When a tellurium dopant on a gallium site (Te_Ga) in wurtzite AsGa in P63mc (sublattice concentration 1/18) is calculated with HSEsol, the computed gap between the highest occupied and lowest unoccupied levels is 0.385 eV, the total magnetic moment per cell is 1 μB and the maximum local spin moment is 0.217 μB.